{"compound": "atomistic model 4 of SiO2 on the (001) surface of silicon", "system": "Si atom (bonded to 3 Si at 2.33 to 2.36 Å; 0.0 Å from the defect's centre; 1.1 Å into the Si from the interface) at a Si dangling bond (backed by three Si, a centre of the Pb family) (charge -1; 1.1 Å into the Si from the interface) in a stack", "method": "HSE06 ΔSCF", "remark": "atoms' shifts narrowly missed their lab check; one small model of the interface; the frozen core made Si's shifts 12% too large in test molecules", "ΔBE(Si 2p) vs. the interior mean of defect-free Si [eV]": -1.59}